Simulation summary

Q: What does r2SCAN give for the Al_Ru-H_i pair in Ru (P6$_3$/mmc) (4.28 Å pair in a 96-site cell, 1 host atom common to both first shells, H–Ru coordination number 6)?
A: The shortest hydrogen-ruthenium distance is 1.92 Å.

Task: estimate the r2SCAN result for interstitial H at the Σ3 (111)[1-10] symmetric tilt grain boundary in CsCl-type RuAl (1.62 solute atoms per nm²).
Answer: minimum H-Ru internuclear distance 1.68 Å, minimum H-Al internuclear distance 1.90 Å, hydrogen solute charge by Bader partitioning -0.52 e and increase in normal expansion over the pure, solute-free grain boundary 0.03 Å